Calculations on As2 Ba2 O1 Zn2 (I4/mmm) with HSE06 hybrid DFT (remark: without LO-TO splitting) yield a highest zone-center phonon of 368 cm⁻¹.